DFT results

* a free-standing (010) film of 6 cation layers cut from non-polar orthorhombic (Pbcn) HfO2, indexed on a 4.9 × 5.7 × 5.2 Å cell, with 1 H2O taken up on each face per 25 Å² cell: one-shot HSE06 on r2SCAN+rVV10 orbitals and geometries (remark: not checked against measurements; it may have no barrier to the lower form; only metastable) energy relative to the bulk monoclinic (P21/c) phase and free H2O at 0 K 236.6 meV per cation